DFT results

1. PtCuRh4Sc2B2 (I4/mmm): HSE06 electronic density of states near the Fermi level (within about 0.4 eV) 0.284 states/eV per atom, highest phonon frequency at q = 0 for the cell used in the calculation 694.8 cm⁻¹
2. MoNbSi4C6 (P3m1): r2SCAN electronic density of states near the Fermi level (within about 0.4 eV) 0.298 states/eV per atom, spin polarization P close to the Fermi level -1.59 %, maximum site-projected spin moment 0.239 μB
3. Pd2Te2I3Br (Pm): r2SCAN+D3(BJ) electronic density of states near the Fermi level (within about 0.4 eV) 0.160 states/eV per atom, highest phonon frequency at q = 0 for the cell used in the calculation 207.2 cm⁻¹
4. Ni6Ru3WMo2 (C2/m), (001) biaxial strain, ε = -1.2%: HISS electronic density of states near the Fermi level (within about 0.4 eV) 0.484 states/eV per atom, ΔE vs. the undeformed cell 6.587 meV per atom, average in-plane stress (σxx + σyy)/2 (tensile > 0) -7.507 GPa
5. Al6Cu2NiCoIr2 (I4mm): HSE06 electronic density of states near the Fermi level (within about 0.4 eV) 0.204 states/eV per atom, arithmetic mean of the Voigt and Reuss shear moduli 103.2 GPa, Young's modulus (Voigt–Reuss–Hill average) 259.6 GPa, highest phonon frequency at q = 0 for the cell used in the calculation 416.5 cm⁻¹, ΔH_mix relative to IrCoCuAl3 (P4mm) and IrNiCuAl3 (P4mm) 38.66 meV per atom, Poisson's ratio νH in the Hill approximation 0.258
6. Mg2Eu2SiGe (Pmc21): LDA+U electronic density of states near the Fermi level (within about 0.4 eV) 0.247 states/eV per atom, spin polarization P close to the Fermi level 38.18 %, maximum site-projected spin moment 6.745 μB
7. Pt2Ta2HfS10 (C2/m), (100) biaxial strain, ε = +1.5%: HSE06+D3(BJ) electronic density of states near the Fermi level (within about 0.4 eV) 0.238 states/eV per atom, ΔE vs. the undeformed cell 4.326 meV per atom, average in-plane stress (σxx + σyy)/2 (tensile > 0) 2.385 GPa
8. BiMn2Se (C2/m): r2SCAN electronic density of states near the Fermi level (within about 0.4 eV) 0.255 states/eV per atom, spin polarization P close to the Fermi level 24.75 %, highest phonon frequency at q = 0 for the cell used in the calculation 188.4 cm⁻¹, maximum site-projected spin moment 4.452 μB
9. Al5GaN5As (Cm): r2SCAN electronic density of states near the Fermi level (within about 0.4 eV) 0.039 states/eV per atom
10. Ir3Fe (P4/mmm), (001) biaxial strain, ε = +0.75%: PBEsol+SOC electronic density of states near the Fermi level (within about 0.4 eV) 1.098 states/eV per atom, maximum site-projected spin moment 2.303 μB, maximum absolute m_orb over all atomic sites 0.108 μB
11. Zn2AgCuTi8 (I4/mmm): PBEsol electronic density of states near the Fermi level (within about 0.4 eV) 0.869 states/eV per atom, ΔH_mix relative to Ti4AgZn (P4/mmm) and Ti4CuZn (P4/mmm) 11.84 meV per atom
12. PbSe2 (Fd-3m): rSCAN electronic density of states near the Fermi level (within about 0.4 eV) 0.681 states/eV per atom
13. CrV (Pm-3m): LDA (VWN) electronic density of states near the Fermi level (within about 0.4 eV) 1.042 states/eV per atom
14. Ni2MnSc (P4/mmm): optB86b-vdW electronic density of states near the Fermi level (within about 0.4 eV) 0.719 states/eV per atom, spin polarization P close to the Fermi level -54.57 %, maximum site-projected spin moment 3.424 μB
15. V2TiC2N (C2): vdW-DF-cx electronic density of states near the Fermi level (within about 0.4 eV) 0.567 states/eV per atom
16. Zn2FeMnY4C2 (I4/mmm): PBEsol electronic density of states near the Fermi level (within about 0.4 eV) 0.621 states/eV per atom, spin polarization P close to the Fermi level -16.25 %, arithmetic mean of the Voigt and Reuss shear moduli 65.14 GPa, Young's modulus (Voigt–Reuss–Hill average) 161.1 GPa, highest phonon frequency at q = 0 for the cell used in the calculation 801.0 cm⁻¹, maximum site-projected spin moment 0.788 μB
17. LaBaTeS (C2/m): r2SCAN electronic density of states near the Fermi level (within about 0.4 eV) 0.481 states/eV per atom, highest phonon frequency at q = 0 for the cell used in the calculation 205.2 cm⁻¹, ΔH_mix relative to BaLaTe2 (R-3m) and BaLaS2 (R-3m) 56.59 meV per atom
18. L12-ordered CoNi3: LDA electronic density of states near the Fermi level (within about 0.4 eV) 1.472 states/eV per atom, spin polarization P close to the Fermi level -68.17 %, maximum site-projected spin moment 1.636 μB [measured: CoNi3 (Fm-3m): ordered moment 1.9 μB (for Co, neutron diffraction)]
19. Cu6PtCo5 (P-62m): HSE06 electronic density of states near the Fermi level (within about 0.4 eV) 0.294 states/eV per atom, spin polarization P close to the Fermi level -17.94 %, maximum site-projected spin moment 2.275 μB
20. ZnPdMg2 (Immm): PBEsol electronic density of states near the Fermi level (within about 0.4 eV) 0.303 states/eV per atom
21. Sn7Ge3PbSi (P3m1): LDA electronic density of states near the Fermi level (within about 0.4 eV) 0.073 states/eV per atom
22. Al2CuCoPt (Cm): OFR2 electronic density of states near the Fermi level (within about 0.4 eV) 0.677 states/eV per atom
23. Ge5C (P21), +1.5% [010] uniaxial strain: WC electronic density of states near the Fermi level (within about 0.4 eV) 0.268 states/eV per atom
24. Ti4RuPd (P4/mmm): AM05 electronic density of states near the Fermi level (within about 0.4 eV) 0.822 states/eV per atom